Computed values

According to PBEsol ΔSCF on r2SCAN+rVV10 geometries, a surface Al atom (bonded to 5 O, and to O of the adsorbate; 2.0 Å below the adsorbate-free surface's top heavy atom) beside intact adsorbed RuCpEt(CO)2 on a-Al2O3 functionalized with OH at 7.2 groups/nm² (areal coverage of 0.90 per square nanometer) (remark: its lab check passed, but had no case like this; one small patch, and a learned potential made the glass; the surface is metastable, as it has a lower form; its calibration, in a metal, may not carry over) has a BE(Al 2p3/2) relative to E_vac of the surface prior to adsorption (single-line experimental calibration) of 79.73 eV.